Simulation summary

Compound	Space group	System	Functional	Remark	Result
tetragonal InZnAgTi(110) slab	No. 99	8.4 Å film	v2-sregTM	-	work function 4.3 eV
Mg2Cd3S5	R-3m	(11-20) surface, 5.6 Å film	HSE06	-	electron affinity 4.7 eV
In2Ga3AlP4Sb2	Cm	-	r²SCAN	-	density 4.646 g/cm³; mean distance to the nearest neighbour 2.447 Å; lattice constant a 21.32 Å; lattice constant b 4.128 Å; lattice constant c 7.169 Å; β of the conventional cell 109.3 °
monoclinic SrGe2O5	No. 15	Rb replacing Sr (Rb_{Sr}), 1 in 4	r²SCAN	-	lattice constant a 6.769 Å; lattice constant b 9.029 Å; lattice constant c 7.049 Å; mean distance from the doped site to its 7 nearest neighbours 2.686 Å; change in volume per atom 2.487 %
tetragonal Pt12Si3Ge	No. 111	-	MS-B86bl	doubtful: it includes the strain energy of another functional's geometry	formation energy -0.5 eV per atom
BiAu2Sr2	-	(110)-oriented film, about 14 Å thick (on the ordered crystal's own axes), with La for the outermost Sr	HSE06	-	computed band gap 0.0 eV
tetragonal PtLaMgGe2	No. 119	neutral Ge monovacancy (V_{Ge}), 25-atom cell, from the pure elements	HSE06	doubtful: it includes the strain energy of another functional's geometry	formation energy 1.4 eV
monoclinic Cu5Co2(001) slab	No. 12	7.6 Å film	r²SCAN	-	computed band gap 0.0 eV
Y3Fe8Ni	R-3m	-	LDA	-	density of states within about 0.4 eV of the Fermi level 0.931 states/eV per atom; spin polarisation near the Fermi level -46.99 %; largest spin moment on one atom 2.450 μB
orthorhombic VS2	No. 63	-	r²SCAN+D3(BJ)	-	computed band gap 0.0 eV
tetragonal GeTe2	No. 92	-	HSE06	doubtful: two programs disagree under PBEsol	lattice constant c 9.492 Å
trigonal V3TiC2P2	No. 156	S replacing P (S_{P}) (next to 3 Ti and 3 V), 1 in 8	PBEsol	-	density of states within about 0.4 eV of the Fermi level 0.413 states/eV per atom
trigonal CdPb2S3	No. 164	Br replacing S (Br_{S}) (next to 3 Cd and 3 Pb), 1 in 27	AM05	-	computed widest gap near the Fermi level 0.738 eV; computed gap between filled and empty levels 0.000 eV
Ga3As2Sb	Cmc21	-	r²SCAN+rVV10	-	volume 24 Å³ per atom
tetragonal Pd9MnHf2	No. 123	neutral Mn-on-Hf antisite (Mn_{Hf}), 24-atom cell, from the pure elements	LDA	doubtful: it includes the strain energy of another functional's geometry	formation energy 4.0 eV
tetragonal Zn4CdTe5(100) slab	No. 82	14.6 Å film	WC	doubtful: it includes the strain energy of another functional's geometry	surface energy 0.7 J/m²